[a mean-field microkinetic model on optB88-vdW//rev-vdW-DF2 (worse than guessing on published processes)] thermal ALD of Ru on Ru(10-11) from Ru(EtCp)2, then N2H4, doses: 10 Pa for 2 s then 100 Pa for 10 s, with 5 s purges (remark: this model missed its lab check; the model has no sink for the precursor's carbon, so any that stays limits growth; no sign that the precursor is stable): upper temperature limit of the ALD window (scanned from 50 to 400 °C) = 400 °C
[a mean-field microkinetic model on r2SCAN+rVV10//rev-vdW-DF2 (worse than guessing on published processes)] thermal ALD of Rh on Rh(100) from Rh(CH2CHCH2)(CO)2, then H2, doses: 10 Pa for 2 s then 100 Pa for 10 s, with 5 s purges (remark: this model missed its lab check; the model has no sink for the precursor's carbon, so any that stays limits growth; no sign that the precursor is stable; saturation is unsure, as dense layers rebuild the surface): upper temperature limit of the ALD window (scanned from 50 to 400 °C) = 400 °C
[a mean-field microkinetic model on rev-vdW-DF2 (worse than guessing on published processes)] Ir thermal ALD on Ir(100) from the precursor [Ir(acac)(CO)2] with consecutive O2 and H2 pulses, doses: 10 Pa for 2 s then 100 Pa for 10 s then 100 Pa for 10 s, with 5 s purges, acac: acetylacetonate (remark: this model missed its lab check; the model has no sink for the precursor's carbon, so any that stays limits growth; no sign that the precursor is stable; the precursor may go on decomposing, so the real window may end far lower; the film may be impure; near this end, the outcome rests on a by-product's vapour pressure, which is very unsure; near this end, etching may be this functional's error): upper temperature limit of the ALD window (scanned from 50 to 400 °C) = 375 °C
[a mean-field microkinetic model on r2SCAN+rVV10//rev-vdW-DF2 (worse than guessing on published processes)] thermal ALD of Co on Co(0001) from Co(N,N′-dimethylacetamidinate)2, then O3, doses: 10 Pa for 2 s then 100 Pa for 10 s, with 5 s purges, Me-amd: N,N'-dimethylacetamidinate (remark: this model missed its lab check; the growth of metal is probably false, as such processes give oxides; the model has no sink for the precursor's carbon, so any that stays limits growth; no sign that the precursor is stable; the precursor may be bound too weakly, as this method favours another spin; saturation is unsure, as dense layers rebuild the surface): upper temperature limit of the ALD window (scanned from 50 to 400 °C) = 400 °C